Formula & Space group & Case & Functional & Mo defect site moment along the supercell's total magnetic moment [Bohr magnetons] \\
\hline
gold & No. 225 & substitutional molybdenum & PBEsol & 1.27 \\